formula	space group	system	method	result
Zr₃Al	Pmmn	same cell size and shape as Zr₃Sn	HSE06	DOS within ~0.2 eV of EF 0.581 states/eV per atom
Hf₂S (dihafnium sulfide)	P6₃/mmc	+0.75% (0001) biaxial strain	rSCAN	DOS within ~0.2 eV of EF 0.392 states/eV per atom; E_strain 1.245 meV/atom; average in-plane stress (tensile positive) 1.822 GPa
ZrTa₂C	Cmmm	-	vdW-DF-cx	DOS within ~0.2 eV of EF 0.499 states/eV per atom; avg. Fermi velocity vF 3.725 10⁵ m/s
C54-titanium disilicide	-	uniaxially strained by +2.4% along [100]	HSE06	DOS within ~0.2 eV of EF 0.268 states/eV per atom; E_strain 7.240 meV/atom; tension-positive uniaxial stress 6.953 GPa
AuIn₂	Fm3̄m	+1% (110) biaxial strain	HSE06	DOS within ~0.2 eV of EF 0.308 states/eV per atom; avg. Fermi velocity vF 13.71 10⁵ m/s; E_strain 0.984 meV/atom; average in-plane stress (tensile positive) 0.634 GPa
YIrInGa₄	P4/mmm	-	MS1	DOS within ~0.2 eV of EF 0.270 states/eV per atom
SrAg₄	I4/mmm	-	HSE12	DOS within ~0.2 eV of EF 0.274 states/eV per atom
MnCrAl	P4/nmm	-	rMS-RPBEl	DOS within ~0.2 eV of EF 0.805 states/eV per atom
Sc₃Mn₂Pd	P4/mmm	-	PBEsol	DOS within ~0.2 eV of EF 0.997 states/eV per atom; spin polarisation in the vicinity of the Fermi level -56.69 %; shear modulus (VRH average) 41.51 GPa; Young's modulus (Voigt–Reuss–Hill average) 107.4 GPa; elastic constant C11 117.0 GPa; elastic constant C12 47.89 GPa
VTi₂SiC₄	P3m1	uniaxially strained by -0.5% along [112̄0]	vdW-DF-cx	DOS within ~0.2 eV of EF 0.346 states/eV per atom
AgCoP	P4/nmm	-	HSE06	DOS within ~0.2 eV of EF 0.310 states/eV per atom; spin polarisation in the vicinity of the Fermi level 59.30 %; largest local magnetic moment (spin contribution) 0.800 μB
Cu₂ZnPbSe₄	I4̄	at 2 GPa	optB88-vdW	DOS within ~0.2 eV of EF 0.273 states/eV per atom
Rh₂CuNi₃	Cmmm	-	PBEsol	DOS within ~0.2 eV of EF 1.707 states/eV per atom; spin polarisation in the vicinity of the Fermi level -23.25 %; largest local magnetic moment (spin contribution) 0.333 μB
Sr₂FeCuO₆	R3̄	same cell size and shape as Sr₂FeAuO₆	r2SCAN	DOS within ~0.2 eV of EF 0.396 states/eV per atom; spin polarisation in the vicinity of the Fermi level -92.86 %; largest local magnetic moment (spin contribution) 2.561 μB
NbSi₃C₄	Cm	-	HSE06	DOS within ~0.2 eV of EF 0.297 states/eV per atom
LiCdAs	R3̄m	-	BEEF-vdW	DOS within ~0.2 eV of EF 0.027 states/eV per atom
SrZnInGa2	Imm2	-	WC	DOS within ~0.2 eV of EF 0.283 states/eV per atom
ZrIrZnIn	F4̄3m	uniaxially strained by +2% along [110]	PBEsol	DOS within ~0.2 eV of EF 0.208 states/eV per atom; avg. Fermi velocity vF 2.541 10⁵ m/s; E_strain 0.790 meV/atom; tension-positive uniaxial stress 1.050 GPa
Zr2ZnGe	P4/mmm	-	r2SCAN	DOS within ~0.2 eV of EF 0.797 states/eV per atom; avg. Fermi velocity vF 3.798 10⁵ m/s; direction-averaged ωp 4.726 eV; basal-plane Drude plasma energy ħω_p 5.341 eV; Drude plasma energy ħω_p along the c axis 3.151 eV; orientation-averaged ρλ product 10.51 10⁻¹⁶ Ω m²
Y₄ZnSi₃	P4/mmm	-	HISS	DOS within ~0.2 eV of EF 0.583 states/eV per atom
Mg₃Cu₂	P3̄m1	same cell size and shape as Mg₃Zn₂	PBEsol	DOS within ~0.2 eV of EF 0.482 states/eV per atom; direction-averaged ωp 7.145 eV; basal-plane Drude plasma energy ħω_p 6.995 eV; Drude plasma energy ħω_p along the c axis 7.436 eV; orientation-averaged ρλ product 8.965 10⁻¹⁶ Ω m²; in-plane ρλ product 9.583 10⁻¹⁶ Ω m²
CaZr2Ir2	I4/mmm	+3% biaxial strain in the (001) plane, other dimensions held	r2SCAN	DOS within ~0.2 eV of EF 0.763 states/eV per atom; E_strain 31.33 meV/atom; average in-plane stress (tensile positive) 7.026 GPa
Li2Hg2PSb	R3m	-	HSE06	DOS within ~0.2 eV of EF 0.034 states/eV per atom
Ga2NSb	Pmc21	-2.4% uniaxial strain along [100]	optPBE-vdW	DOS within ~0.2 eV of EF 0.263 states/eV per atom; E_strain 2.755 meV/atom; tension-positive uniaxial stress -1.852 GPa
AgCuIn₂Bi₂	F222	-	LDA	DOS within ~0.2 eV of EF 0.391 states/eV per atom
AlB2-type magnesium diboride	P6/mmm	[11̄00], [112̄0] shear strain component = +4.5%	r²SCAN+rVV10	DOS within ~0.2 eV of EF 0.214 states/eV per atom; avg. Fermi velocity vF 8.800 10⁵ m/s; E_strain 11.38 meV/atom; stress in shear 8.462 GPa
CaTiNi₂	P4/mmm	-	PBEsol+SOC	DOS within ~0.2 eV of EF 0.713 states/eV per atom
WPd₃	I4/mmm	-	r2SCAN	DOS within ~0.2 eV of EF 0.616 states/eV per atom; avg. Fermi velocity vF 4.181 10⁵ m/s
SrRh₂B₂	Fddd	-	r2SCAN	DOS within ~0.2 eV of EF 0.189 states/eV per atom
Y₄AgZn	P4/mmm	-	WC	DOS within ~0.2 eV of EF 1.405 states/eV per atom
Cr2Tl	I4/mmm	-	LDA	DOS within ~0.2 eV of EF 0.916 states/eV per atom; avg. Fermi velocity vF 3.087 10⁵ m/s
Y4CNO2	I4/mmm	on the lattice of Sc4CNO2	PBEsol	DOS within ~0.2 eV of EF 0.189 states/eV per atom